DFT results

HISS predicts that interstitial carbon near the 4H-SiC(1-100)/SiO2 interface (1.0 Å into the amorphous SiO2 from interface 2, bonded to 1 C + 1 O at charge +2, bonded to 1 C + 1 O + 1 Si at charge -2) (remark: one site in one model; a metastable level in HSE06; the same calculation in HSE06 missed its lab check) has a +2/+1 trap level above the valence band edge of 4H-SiC of 0.53 eV.